r2SCAN+rVV10 run on BaAuP (Cmcm, orthorhombic) finished: reflectance (450 nm) = 38 %, reflectance (550 nm) = 35 %, reflectance (633 nm) = 36 %, reflectance (650 nm) = 35 %
r2SCAN run on KYP4O12 (P2_1, monoclinic) finished: bulk over shear modulus = 1.40, longitudinal sound speed = 5.91 km/s, transverse sound speed = 3.58 km/s, mean sound speed = 3.95 km/s, Debye temperature = 499 K, minimum lattice thermal conductivity = 1.3 W/(m K)
r2SCAN run on Ca2SnN (Cmcm, orthorhombic) finished: permittivity at 633 nm (ε1) = 7.0, permittivity at 633 nm (ε2) = 8.3
HSE06 run on Fr2Al2Sb2O7 (P-3m1, trigonal) finished: calculated band gap = 4.76 eV
r2SCAN+U run on rutile MnF2 (P4_2/mnm, tetragonal) finished: mean Bader charge (Mn) = 1.66 e, mean Bader charge (F) = -0.83 e
r2SCAN run on Pd6GaAl5 (Immm, orthorhombic) finished: permittivity at 633 nm (ε1) = -6.9, permittivity at 633 nm (ε2) = 1.5
r2SCAN run on Ca3Ag2Si4O14 (C2/c, monoclinic) finished: mean Bader charge (Ag) = 1.28 e, mean Bader charge (Ca) = 1.66 e, mean Bader charge (Si) = 3.31 e, mean Bader charge (O) = -1.48 e
r2SCAN run on CrRh3 (Pm-3m, cubic) finished: plasma frequency = 6.54 eV, rms Fermi velocity = 4.79 ×10⁵ m/s, resistivity times mean free path = 6.10 ×10⁻¹⁶ Ω m²
r2SCAN run on Ag2GaBO4 (I-4, tetragonal) finished: hole mass (in the ab plane) = 3.6 m_e, hole mass (along c) = 6.2 m_e
r2SCAN+rVV10 run on Fr2NaBiBr6 (Fm-3m, cubic) finished: electron density of states mass = 1.2 m_e, effective density of conduction states at 300 K = 3.4e+19 per cm³, distance to the next conduction band = 0.90 eV, hole mass = 2.3 m_e, hole density of states mass = 7.2 m_e, effective density of valence states at 300 K = 4.8e+20 per cm³
r2SCAN run on AmOBr (P4/nmm, tetragonal) finished: colour CIELAB (L*) = 43, colour CIELAB (a*) = -2, colour CIELAB (b*) = -3, colour CIELAB (C*) = 4
r2SCAN+rVV10 run on (C4H6O2N2)(C4H4O4) (P-1, triclinic) finished: mean Bader charge (C) = 0.89 e, mean Bader charge (H) = 0.30 e, mean Bader charge (O) = -1.24 e, mean Bader charge (N) = -1.34 e
r2SCAN run on Li4TiTcO6 (C2, monoclinic) finished: net moment = 0.00 μB per atom
r2SCAN run on SrCa2Mg2Ga2 (R-3m, rhombohedral) finished: electrons per atom (filled shells, Ga 4s) = 1.6, band centre from the Fermi level (filled shells, Ga 4s) = -5.84 eV, electrons per atom (filled shells, Ga 4p) = 3.9, band centre from the Fermi level (filled shells, Ga 4p) = -1.21 eV
r2SCAN run on Zr2Zn2In (P4/mbm, tetragonal) finished: interband ε2 (0.5 eV) = 18, interband ε2 (0.75 eV) = 38, interband ε2 (1 eV) = 42, interband ε2 (1.25 eV) = 39, interband ε2 (1.5 eV) = 26, interband ε2 (2 eV) = 19
r2SCAN run on Rh5Zn (P4/mmm, tetragonal) finished: plasma frequency = 6.35 eV, rms Fermi velocity = 4.08 ×10⁵ m/s, resistivity times mean free path = 5.32 ×10⁻¹⁶ Ω m², lowest plasma frequency = 5.17 eV, highest plasma frequency = 6.86 eV, resistivity times mean free path along best axis = 4.50 ×10⁻¹⁶ Ω m²